Simulation summary

Ta(N(CH3)2)2(ads) on TaSi2(10-12) (Si termination) was studied in rev-vdW-DF2, where its shortest bond from adsorbate Ta to surface Si equals 2.57 Å, its shortest bond from adsorbate Ta to surface Ta equals 3.18 Å, its shortest bond from adsorbate N to surface Si equals 1.86 Å, its longest Ta-N bond length within the adsorbate equals 2.33 Å and its longest C-N bond length within the adsorbate equals 1.48 Å.